Compound & Space group & Theory & DOS within ~0.4 eV of E$_F$ [states/eV per atom] \\
\hline
Rh$_5$Mo$_3$ & No. 38 & r2SCAN+SOC & 0.756 \\
Lu$_2$SbTe & No. 12 & HISS & 0.327 \\